DFT results

I4/mmm VNi3(001) on R-3m Cs2O(0001) by r2SCAN+rVV10 → shortest film–substrate distance 3.22 Å, dipole potential step across the interface 2.95 eV
TaC(100)/ML GeS by r2SCAN+rVV10 → unrelaxed interfacial cleavage energy 0.899 J m-2, interface distance d 2.804 Å, work function Φ of the contact 3.608 eV, change in E_vac after adding the 2D layer 0.185 eV
AuPb2 contact on Si(111) by r2SCAN with HSE06 band edges (remark: this method failed its lab check) → electron Schottky barrier 0.79 eV, hole Schottky barrier 0.33 eV
Li3TaO4(001) [C2/c] on Sr4P2O(110) [I4/mmm] by r2SCAN+rVV10 → work of separation (WoS) 1.00 J m-2, shortest film–substrate distance 2.08 Å, dipole potential step across the interface 1.53 eV
Mo(110) [Im-3m]/ErAuSn(110) [F-43m] interface by r2SCAN+rVV10 with HSE06 band edges (remark: this method failed a lab check: a barrier's change between two metals on one substrate; 4f levels left out) → electron Schottky barrier 0.11 eV, hole Schottky barrier -0.09 eV
amorphous La0.8Mg0.2O1.02N0.25 on GaN by dielectric-dependent PBE0 (remark: a learned potential made the glass) → calculated band-gap energy of the gate insulator 3.453 eV
film of Cu2ZnSiS4(010) [Pmn2_1] on Bi2Se3O10(110) [C2/c] by r2SCAN+rVV10 with HSE06 band edges → VBM of Cu2ZnSiS4 relative to Bi2Se3O10 3.00 eV
a-Sc0.7Y0.3O1.5/GaN stack by dielectric-dependent PBE0 (remark: a learned potential made the glass) → calculated band-gap energy of the gate insulator 5.824 eV